DFT results

Q: What does r²SCAN+D3(BJ)-ATM give for RuAs4 (P-1)?
A: The heat of formation is -0.26 eV per atom.

Task: estimate the RPA@r²SCAN result for orthorhombic RhB₂ (Pmmn).
Answer: heat of formation -0.05 eV per atom

Task: estimate the GGA-PBEsol result for orthorhombic MoTi₃N₄ (Pmmm).
Answer: heat of formation -1.53 eV per atom

Q: What does GGA-PBEsol give for orthorhombic RhPt₃B₄ (C222) (remark: doubtful: it relaxed to a cell whose proportions differ from the given one's by over 8%)?
A: The heat of formation is -0.11 eV per atom.